C6H6BFO2 (No. 14), +2% biaxial strain in the (010) plane by r2SCAN => calculated direct gap E_g,dir 4.182 eV